First-principles data

N on O's site next to Y on Hf's site in HfO2 [Pca21] (charge 0, at a 3-fold site of O, C1 symmetry) was studied in HSE06 at r²SCAN's lattice, where its bond length N-O (at the defect) equals 1.511 Å.
Within PBEsol at r²SCAN's lattice, an Y vacancy next to a N dopant on an O site ($\mathrm{V_{Y}}$–$\mathrm{N_{O}}$) in cubic Y$_2$O$_3$ (q = 0, point group C1) is found to have a bond length N-O (at the defect) of 1.257 Å.